Compound & Symmetry & Functional & Distance to the next valence band [eV] \\
\hline
cubic Rb$_2$NaAsF$_6$ & Fm$\bar{3}$m & r²SCAN & 2.62 \\
Ra3In2MoO9 & P-3m1 & r²SCAN & 0.00 \\
triclinic C$_{16}$H$_{10}$Br$_2$F$_4$N$_6$O$_2$ & P$\bar{1}$ & r²SCAN+rVV10 & 0.01 \\
trigonal Cs$_3$ClF$_2$ & P$\bar{3}$m1 & r²SCAN+rVV10 & 0.00 \\
AgCuAs₂O₆ & C2/c & r²SCAN & 0.00 \\
rhombohedral Li$_2$MgZnF$_6$ & R3 & r²SCAN & 0.00 \\
orthorhombic Rb$_2$NaGaBi$_2$ & Ibam & r²SCAN+rVV10 & 0.07 \\
tetragonal Cu$_4$HfSe$_4$ & I$\bar{4}$2m & r²SCAN & 0.00 \\
cubic DyY$_3$N$_4$ & Pm$\bar{3}$m & r²SCAN & 0.00 \\
monoclinic Ba$_3$B$_6$O$_{11}$F$_2$ & P2$_1$ & r²SCAN & 0.00 \\
orthorhombic La$_2$CuAlSe$_5$ & Cmc2$_1$ & r²SCAN & 0.18 \\
RbH2PO3S & Cm & r²SCAN & 0.00 \\
monoclinic Cs$_2$AsTe$_3$ & P2$_1$/c & r²SCAN+rVV10 & 0.08 \\
monoclinic Ga$_2$SbTe$_4$Cl$_7$ & P2$_1$/c & r²SCAN+rVV10 & 0.00 \\
KCdSbBr6 & P312 & r²SCAN+rVV10 & 0.74 \\
Ag₂ZnSnTeS₃ & Cm, monoclinic & r²SCAN+rVV10 & 0.28 \\
C9H13Cl2N3O4PtS & P-1 & r²SCAN+rVV10 & 0.04 \\
tetragonal BiPaO$_4$ & I4$_1$/amd & r²SCAN & 0.00 \\
monoclinic K$_2$SnS$_4$ & C2/m & r²SCAN+rVV10 & 0.32 \\
monoclinic Nd(OH)$_2$Cl & P2$_1$/m & r²SCAN & 0.05 \\
triclinic Ba$_2$B$_{10}$O$_{17}$ & P$\bar{1}$ & r²SCAN & 0.01 \\
2H-WTe2 & P63/mmc & r²SCAN+rVV10 & 0.11 \\
monoclinic C$_6$H$_{10}$BF$_4$N$_3$O$_2$ & P2$_1$ & r²SCAN+rVV10 & 0.10 \\
C22H30MgN4O12 & P-1 & r²SCAN+rVV10 & 0.04 \\